Computed values

Crystal & System & Theory & Remark & Internal electric field along the film normal (positive along the polarization) [MV/cm] \\
\hline
orthorhombic (Pca2_1) Hf$_{0.5}$Zr$_{0.5}$O$_2$(111) ferroelectric capacitor with Ru(0001) electrodes at zero bias & 6 cation planes thick, ordered alloy, hcp Ru strained to fit the film, abrupt single-domain model, polarization counted from cubic fluorite, with 1/2 O removed and 1/2 F added for each outermost cation at its top interface, polarized away from the top interface & PBEsol on r²SCAN+rVV10 geometries & not checked against measurements & 2.8 \\